Compound & Space group & Theory & Cell volume per atom [A^3/atom] \\
\hline
ZrTiSi2 & Pmc21 & DFT (LDA) & 15.7 \\